When the recoil ejection of OH from the surface of hydroxylated m-HfO₂ (1̄11) bearing 2.3 on-top OH/nm² and 2.3 bridge-bonded OH/nm² (kick along the outward normal to the group OH as a whole, which has 2 O-Hf bonds to the surface and whose O lies 1.22 Å below the highest atom, 1.31 nm² cell at 0 K) is calculated with r²SCAN (remark: on a coarse k-mesh that may miss the band edges), the calculated band gap of the slab (before the kick) is 4.91 eV.